Simulation summary

According to hybrid DFT (HSE06), germanium on the silicon site (Ge_Si) in SiNO glass (atomic ratio Si:N:O = 40:40:20) (averaged over sites) (remark: this method failed its lab check in oxides; a learned potential made the glass) has an effective correlation energy U for charge state -1 of -1.02 eV.